First-principles data

Task: estimate the r²SCAN result for LaIr2Al3 [Cmcm, no. 63].
Answer: density of states within about 0.4 eV of the Fermi level 0.437 states/eV per atom

Q: What does r²SCAN give for a neutral Sc antisite on the Hf site in Sc3HfSn2C2 [P3m1, no. 156] (32-atom cell)?
A: The density of states within about 0.4 eV of the Fermi level is 0.331 states/eV per atom.

Q: What does PBEsol give for a neutral vacancy on the Ta sublattice in Ta2Ru3In [P4/mmm, no. 123] (24-atom cell)?
A: The density of states within about 0.4 eV of the Fermi level is 0.283 states/eV per atom.

Task: estimate the HSE06 result for Li substituting for Cu in PdCu4Sb [F-43m] (1 in 16).
Answer: density of states within about 0.4 eV of the Fermi level 0.338 states/eV per atom

Task: estimate the PBEsol result for the (100) SrMg2O3 surface [Immm, no. 71] (5.0 Å film).
Answer: surface energy 1.56 J/m²

Task: estimate the MN12-SX result for Chevrel-phase Mo3Te4.
Answer: calculated widest gap near the Fermi level 1.228 eV
Experiment gives it a band gap of 0 eV (hR15, a metal, no gap).

Task: estimate the MACE-MPA-0 (machine-learned potential) result for a neutral vacancy on the Sc sublattice in ScGaAlN3 [Cmc21, no. 36] (24-atom cell, from the pure elements).
Answer: formation energy 7.89 eV

Task: estimate the PBEsol result for the (11-20) surface of Ba2N (dibarium nitride) [R-3m, no. 166] (7.9 Å film).
Answer: work function 2.00 eV

Q: What does HISS give for RbLi2F3 [Immm]?
A: The calculated smallest direct gap is 10.64 eV.

Q: What does PBEsol give for the (110) Rb3CoH6 surface [Fm-3m, no. 225] (8.9 Å film)?
A: The calculated band gap is 0.84 eV.

Task: estimate the optB86b-vdW result for S at the Te position (6-fold site) in Sb8Te3 [C2/m, no. 12] (1 in 9) (remark: doubtful: it includes the strain energy of another functional's geometry).
Answer: substitution energy -0.19 eV

Task: estimate the HSE06 result for V substituting for Sn in CdSnPSb [I212121] (1 in 8) (remark: doubtful: the moment doesn't fit the electron count, so bands are partly filled on this k-mesh).
Answer: calculated widest gap near the Fermi level 0.488 eV, calculated gap between filled and empty levels 0.000 eV, net spin moment of the cell 1.25 μB and largest spin moment on one atom 1.986 μB

Q: What does PBEsol give for the (10-10) surface of CsH (cesium hydride) [P63/mmc, no. 194] (18.6 Å film)?
A: The ionization potential is 2.02 eV.

Q: What does HSE06+D3(BJ) give for Zr2Pt4S6AsSe5 [Cm, no. 8] (close pair)?
A: The density of states within about 0.4 eV of the Fermi level is 0.126 states/eV per atom.

Task: estimate the PBEsol result for the (11-20) surface of CaHfO3 (calcium hafnate) [R-3, no. 148] (8.3 Å film).
Answer: surface energy 1.31 J/m²

Q: What does BLYP give for the (101) surface of PuIn [P4/mmm] (10.5 Å film) (remark: doubtful: it includes the strain energy of another functional's geometry)?
A: The surface energy is 0.39 J/m².